DFT results

When a shorted capacitor of tetragonal (P4mm) PbTiO3 (001) between Pt(001) electrodes (17 cation planes thick, ending in PbO, fcc Pt strained to fit the film, abrupt single-domain model, with Ca in place of all the outermost cations at its top interface) is calculated with PBEsol with a finer k-mesh on r2SCAN+rVV10 geometries (remark: not checked against measurements), the [E(P↑) − E(P↓)]/A is 0.81 J m-2.

When a short-circuited SrRuO3/PbTiO3/SrRuO3 (001) capacitor with a tetragonal P4mm film and RuO2-terminated electrodes (17 cation planes thick, ending in PbO, cubic perovskite SrRuO3 strained to fit the film, abrupt single-domain model, with Ba in place of all the outermost cations at its top interface) is calculated with RPBE on r2SCAN+rVV10 geometries (remark: not checked against measurements), the [E(P↑) − E(P↓)]/A is 0.35 J m-2.

When a shorted ferroelectric capacitor with P4mm BaTiO3(001) meeting the terminal Ru plane of RuAl(001) at both interfaces (16 cation planes thick, ending in TiO2 below and BaO above, CsCl-type RuAl strained to fit the film, abrupt single-domain model) is calculated with r2SCAN+rVV10 (remark: not checked against measurements; the electrode is strained by up to 5.9%), the [E(P↑) − E(P↓)]/A is 0.15 J m-2.

When a shorted capacitor of wurtzite Al0.67Sc0.33N (0001) on Ti-ended TiN(111) and under Al(111) (8 cation planes thick, ordered alloy with zigzag chains of the rarer cation, rock-salt TiN and fcc Al strained to fit the film, abrupt single-domain model) is calculated with PBEsol with a finer k-mesh on r2SCAN+rVV10 geometries (remark: not checked against measurements; the bottom electrode is strained by up to 5.6%; an electrode reconstructed), the [E(P↑) − E(P↓)]/A is -0.79 J m-2.

When a shorted FeCAP made of (001)-oriented Pca21 Hf0.5Zr0.5O2 and (111)-oriented, titanium-terminated TiN electrodes (8 cation planes thick, ordered alloy, rock-salt TiN strained to fit the film, abrupt single-domain model, polarization counted from cubic fluorite, with 1/2 N added for each outermost cation at its top interface) is calculated with PBEsol on r2SCAN+rVV10 geometries (remark: not checked against measurements), the [E(P↑) − E(P↓)]/A is 0.00 J m-2.

We ran PBEsol with a finer k-mesh on r2SCAN+rVV10 geometries on a shorted capacitor of polar (Pca21) Hf0.5Zr0.5O2 (001) between Mo(110) electrodes (8 cation planes thick, ordered alloy, bcc Mo strained to fit the film, abrupt single-domain model, polarization counted from cubic fluorite, with Ti in place of all the outermost cations at its top interface) (remark: not checked against measurements) and found that its [E(P↑) − E(P↓)]/A is -0.57 J m-2.

When a shorted BaTiO3-based FeCAP (P4mm phase, (001) orientation) with Ir(001) electrodes (16 cation planes thick, ending in TiO2 below and BaO above, fcc Ir strained to fit the film, abrupt single-domain model) is calculated with r2SCAN+rVV10 (remark: not checked against measurements), the [E(P↑) − E(P↓)]/A is -0.72 J m-2.

We ran PBEsol with a finer k-mesh on r2SCAN+rVV10 geometries on a shorted capacitor of polar (Pca21) Hf0.5Zr0.5O2 (111) between Ru(0001) electrodes (6 cation planes thick, ordered alloy, hcp Ru strained to fit the film, abrupt single-domain model, polarization counted from cubic fluorite, with 1/4 O removed for each outermost cation at its top interface) (remark: not checked against measurements) and found that its [E(P↑) − E(P↓)]/A is 0.10 J m-2.

When a shorted MIM capacitor with a wurtzite Al0.67Sc0.33N(0001) dielectric and Mo(110) electrodes (8 cation planes thick, ordered alloy with zigzag chains of the rarer cation, bcc Mo strained to fit the film, abrupt single-domain model, with 2/3 N added for each outermost cation at its top interface) is calculated with PBEsol with a finer k-mesh on r2SCAN+rVV10 geometries (remark: not checked against measurements; an electrode reconstructed), the [E(P↑) − E(P↓)]/A is -1.35 J m-2.

We ran spin-polarized r2SCAN+rVV10 on geometries relaxed without spin on a shorted capacitor of tetragonal (P4mm) BaTiO3 (001) between RuO2-ended SrRuO3(001) electrodes (17 cation planes thick, ending in BaO, cubic perovskite SrRuO3 strained to fit the film, abrupt single-domain model, with Sr in place of all the outermost cations at its top interface) (remark: not checked against measurements) and found that its [E(P↑) − E(P↓)]/A is -0.02 J m-2.

When a hexagonal wurtzite Al0.67Sc0.33N(0001) slab between the Ti-terminated (111) surfaces of two TiN electrodes shorted together (8 cation planes thick, ordered alloy with zigzag chains of the rarer cation, rock-salt TiN strained to fit the film, abrupt single-domain model, with 1/3 N removed for each outermost cation at its top interface) is calculated with PBEsol on r2SCAN+rVV10 geometries (remark: not checked against measurements; the electrode is strained by up to 5.6%), the [E(P↑) − E(P↓)]/A is -0.01 J m-2.

We ran PBEsol with a finer k-mesh on r2SCAN+rVV10 geometries on a zero-bias MIM junction of FE Hf0.5Zr0.5O2(001) (Pca2_1) with W(110) on both sides (8 cation planes thick, ordered alloy, bcc W strained to fit the film, abrupt single-domain model, polarization counted from cubic fluorite, with 1/6 O removed for each outermost cation at its top interface) (remark: not checked against measurements) and found that its [E(P↑) − E(P↓)]/A is 0.08 J m-2.

We ran PBEsol with a finer k-mesh on r2SCAN+rVV10 geometries on a shorted MIM capacitor with a wurtzite Al0.67Sc0.33N(0001) dielectric and Al(111) electrodes (8 cation planes thick, ordered alloy with zigzag chains of the rarer cation, fcc Al strained to fit the film, abrupt single-domain model, with 1 N added for each outermost cation at its top interface) (remark: not checked against measurements; an electrode reconstructed) and found that its [E(P↑) − E(P↓)]/A is 0.79 J m-2.

We ran spin-polarized r2SCAN+rVV10 on geometries relaxed without spin on a shorted capacitor of wurtzite Al0.67Sc0.33N (0001) on Pt(111) and under Al(111) (8 cation planes thick, ordered alloy with zigzag chains of the rarer cation, fcc Pt and fcc Al strained to fit the film, abrupt single-domain model) (remark: not checked against measurements; an electrode reconstructed) and found that its [E(P↑) − E(P↓)]/A is 2.14 J m-2.

When a shorted ferroelectric capacitor with P4mm PbTiO3(001) meeting the terminal Rh plane of RhAl(001) at both interfaces (16 cation planes thick, ending in TiO2 below and PbO above, CsCl-type RhAl strained to fit the film, abrupt single-domain model) is calculated with RPBE on r2SCAN+rVV10 geometries (remark: not checked against measurements; the electrode is strained by up to 7.8%), the [E(P↑) − E(P↓)]/A is -1.87 J m-2.